Calculated properties

With r²SCAN, we obtain for diffusion of the interstitial H along the Σ3 (112)[1-10] symmetric tilt grain boundary in fluorite CoSi2 (remark: not checked against measurements) a segregation energy of the defect from the CoSi$_{2}$ lattice interior (negative = trapped at the boundary) of -0.46 eV.